{"formula": "amorphous SiO₂ surface bearing 4.1 OH per square nanometer", "case": "etch step (*O)2SiF2 + NH3(g) → (*O)SiF2(NH2) + *OH (NH3 breaking the Si-O back bond; once the site has reacted with 1 HF), fourfold-coordinated Si, initially 1.57/1.58 Å from its F neighbors and 1.59/1.61 Å from its O neighbors, 1.59 Å bond dissociates, 1.45 nm² simulation cell", "xc": "rev-vdW-DF2//r2SCAN+rVV10", "remark": "r2SCAN+rVV10 missed its lab check on barriers; a higher saddle may lie on the way; one patch of a glass that a learned potential made; one site of one small amorphous model; other bonds change too; the saddle covers only part of the step; the surface is metastable, as it has a lower form", "energy barrier from the adsorbed reactants to the transition state [eV]": 1.27, "ETS (relative to separated reactants) [eV]": 0.48, "activation energy of the reverse reaction [eV]": 0.52}
{"formula": "Si(100)-(2×1) with two H per dimer, one on each dimer atom", "case": "reaction MoO2Cl2 → MoOCl2* + O*, in-plane cell area 1.18 nm²", "xc": "r2SCAN+rVV10", "remark": "this method missed its lab check on barriers; a lower, reacted state exists; a spin crossing wasn't calculated; a structure isn't fully relaxed; the path was followed in a higher electronic state", "Ea from the adsorbed state [eV]": 1.13}
{"formula": "otherwise H-covered Ge(001)-2×1, with one Sb atom as the first atom's partner in its dimer", "case": "reaction Cl* + H* → HCl(g) (recombinative desorption) at neighbouring atoms of two dimers in one row (Ge-Cl and Ge-H), no H on Sb, 2.56 nm² cell", "xc": "rev-vdW-DF2//r2SCAN+rVV10", "remark": "r2SCAN+rVV10 missed its lab check on barriers; no saddle was found", "activation barrier [eV]": 1.88}
{"formula": "(2×1)-reconstructed Si₀.₅Ge₀.₅(100) surface with each dimer atom terminated by one chlorine atom", "case": "etch step (*Ge)(*Si)(*SiCl)GeCl + HCl(g) → (*Ge)(*SiCl)GeCl2 + *SiH (HCl breaking the Ge-Si back bond), at the Ge that starts bonded to Cl at 2.16, Si at 2.41, Si at 2.47 and Ge at 2.44 Å, whose 2.41 Å bond breaks, 1.22 nm² cell", "xc": "RPBE//r2SCAN+rVV10", "remark": "r2SCAN+rVV10 missed its lab check on barriers; a higher saddle may lie on the way; a lower path may exist; one random arrangement of the alloy; other bonds change too", "energy barrier from the adsorbed reactants to the transition state [eV]": 2.30, "ETS (relative to separated reactants) [eV]": 2.38, "overall energy barrier (largest rise from any state to a later one) [eV]": 2.38}
{"formula": "H-covered 4H-SiC(0001̄) with bilayer steps, apart from the reacting sites", "case": "reaction SiH2(g) → SiH2* (addition to dangling bonds; the Si atom bridges the two sites) at an atom of a step's edge and a top atom bonded to it (bare Si and bare C), in-plane supercell area 2.62 nm²", "xc": "r2SCAN+rVV10", "remark": "this method missed its lab check on barriers; no saddle was found", "forward barrier from the beginning of the reaction path [eV]": 0.00}
{"formula": "amorphous Si₃N₄ film surface with NH₂ and NH site densities of 4.3 and 4.3 nm⁻², respectively", "case": "reaction N-H* + Ru(PhEt)(Et-chd) → N-Ru(Et-chd)(PhEt·H)* (Ru(PhEt)(Et-chd) = (1-ethyl-1,4-cyclohexadiene)(ethylbenzene)ruthenium) at a full inhibitor layer of acetylacetone (enol) (bound by Hacac + NH2* → C5H7O2* + NH3; 3.4 per nm²), in-plane cell area 1.16 nm²", "xc": "HSE06-D3(BJ)//r2SCAN+rVV10", "remark": "not checked against measurements; crowded by its periodic images; from a constrained structure, not a true saddle; its edge-sharing tetrahedra may be unusually reactive; one patch of a glass that a learned potential made; the slab has a lower form", "Ea from the adsorbed state [eV]": 8.68}
{"formula": "H-covered In0.5Ga0.5P(001)-2×2", "case": "reaction Ga(CH3)3(g) + H* → Ga(CH3)2* + CH4(g) (exchange with a surface group; the molecule's C atom bonds to the surface group's H atom, and the rest of the molecule stays on the surface) at a surface P atom, one H on each dimer, 1.28 nm² cell", "xc": "RPBE//r2SCAN+rVV10", "remark": "not checked against measurements; one random arrangement of the alloy", "activation barrier from the adsorbed state [eV]": 0.75, "TS energy vs. separated reactants [eV]": 0.81, "energy barrier of the reverse surface reaction, from adsorbed products [eV]": 1.24, "overall energy barrier including desorption (largest rise from any state to a later one) [eV]": 0.81}
{"formula": "GaAs(110), with one OH on each top Ga and one H on each top As", "case": "etch step *Ga + *AsH + HF(g) + HF(g) → *Ga-F + *AsH-H + HF(g) (HF splitting its H-F bond over Ga and AsH, with a second HF as the proton's relay), 1.35 nm² cell", "xc": "HSE06-D3(BJ)//r2SCAN+rVV10", "remark": "not checked against measurements; the surface is metastable, as it has a lower form", "intrinsic activation energy (relative to the adsorbed reactant) [eV]": 2.70, "ETS relative to the separated reactants [eV]": 0.95, "backward barrier from an intermediate [eV]": 0.96}